Calculated properties

r2SCAN+rVV10 predicts that AgCuGa2Se2Te2 [C2, no. 5] has a single-crystal elastic constant C11 of 92.6 GPa, a single-crystal elastic constant C12 of 49.1 GPa, a single-crystal elastic constant C13 of 31.4 GPa, a single-crystal elastic constant C22 of 76.3 GPa, a single-crystal elastic constant C23 of 50.3 GPa and a single-crystal elastic constant C33 of 99.6 GPa.